{"formula": "4H-carborundum", "sg": "P6_3mc", "case": "O–Ti complex (O_i–Ti_Si), 4H polytype, charge +1, spin 1/2, on the quasi-cubic site of Si, about Cs symmetry, nucleus: Si with 4 C at 1.84 to 1.88 Å, 1.84 Å from the atom with the most spin, mean of 2 alike", "xc": "DD-PBE0 on HSE06 geometries", "remark": "the isotropic part lacks core polarization", "isotropic HFCC of ²⁹Si [MHz]": 20.9, "²⁹Si dipolar hyperfine coupling T (A∥ = a_iso + 2T) [MHz]": -0.63}
{"formula": "beta-Si3N4", "sg": "P63/m", "case": "Rh on Si's site, charge -1, spin 1, about C1 symmetry, nucleus: Si with 4 N at 1.66 to 1.75 Å, 3.11 Å from the atom with the most spin", "xc": "DFT-HSE06", "remark": "the isotropic part lacks core polarization", "isotropic HFCC of ²⁹Si [MHz]": -6.25, "²⁹Si dipolar hyperfine coupling T (A∥ = a_iso + 2T) [MHz]": 0.59}
{"formula": "elemental silicon", "case": "Se–Al complex (Se_Si–Al_Si), charge 0, spin 1/2, about C3v symmetry, nucleus: Si with 4 Si at 2.36 Å, 3.7 Å from the atom with the most spin, mean of 6 alike", "xc": "r2SCAN on HSE06 geometries", "remark": "probably depends on the cell's size; the isotropic part lacks core polarization", "isotropic HFCC of ²⁹Si [MHz]": -16.2, "²⁹Si dipolar hyperfine coupling T (A∥ = a_iso + 2T) [MHz]": -0.87}